BiSbSeTe2, 2D slab, bilayer, parallel stacking, Te over Se; PBE+D3(BJ) (remark: doubtful); electron affinity χ: 4.46 eV
BiAsSe2Te, 2D slab; r2SCAN (remark: doubtful); electron affinity χ: 4.85 eV
WSSe, sheet, two layers, turned 180°, S over a hollow; HSE06@PBE (remark: doubtful); electron affinity χ: 2.95 eV
GeBiSbS4, 2D slab; HSE03 (remark: doubtful); electron affinity χ: 6.10 eV
HfSe2, 2D slab, 180°-twisted bilayer, Se-on-Hf stacking; PBE0@PBE (remark: doubtful); electron affinity χ: 4.42 eV
InS, 2D slab, 2L, parallel orientation, S eclipsing S; HSE06; electron affinity χ: 4.29 eV
HfSSe, 2D slab, bilayer, parallel stacking, S over Hf; PBEsol (remark: doubtful); electron affinity χ: 5.31 eV
WS2, 2D slab, 2L, parallel orientation, S eclipsing S; LDA; electron affinity χ: 4.08 eV
InSe, sheet, two layers, turned 180°, Se over Se; PBE+D3; electron affinity χ: 4.48 eV
ZrS2, sheet, two layers, parallel, S over Zr; PBE+D3(BJ); electron affinity χ: 5.46 eV
InGaSSe, 2D slab, two monolayers stacked with a 180° twist, selenium over hollow sites; PBE+D3(BJ) (remark: doubtful); electron affinity χ: 4.68 eV
ScGe2SbS5, 2D slab; r2SCAN+rVV10 (remark: doubtful); electron affinity χ: 5.59 eV
WTe2, 2D slab, two monolayers stacked with a 180° twist, tellurium over hollow sites; HSE06; electron affinity χ: 3.41 eV
MoTe2, sheet, two layers, turned 180°, Te over Mo; LDA; electron affinity χ: 4.12 eV
GeBi2Te4, sheet, two layers, parallel, Te over Bi; LDA; electron affinity χ: 4.50 eV
Sb2SeTe2, 2D slab, 2L, parallel orientation, Te eclipsing Te; HSE06@PBE (remark: doubtful); electron affinity χ: 4.72 eV